Compound & System & Theory & Remark & Lowest-energy charge state with the Fermi level at the Si$_{0.75}$Ge$_{0.25}$ valence band edge [e] & Most stable defect charge when the Fermi energy is at the bottom of the Si$_{0.75}$Ge$_{0.25}$ conduction band [e] \\
\hline
interstitial H at the interface between SiO$_2$ and Si$_{0.75}$Ge$_{0.25}$(001) strained to the Si lattice & depth of 0.9 Å in amorphous SiO$_2$ from interface 2, 1 O neighbor(s) in charge state +1, 1 Si neighbor(s) in charge state -1 & r²SCAN & one site in one model; shallow levels aren't counted; its rebonding leaves an atom further out short of a bond; a lower state of another sort isn't counted & 1 & -1 \\
N on Si's site near the interface of pseudomorphic Si0.75Ge0.25 on Si(001) & 7.2 Å into the Si from interface 1, Si coordination 4 & TASK & one site in one model; shallow levels aren't counted & 0.00 & -1 \\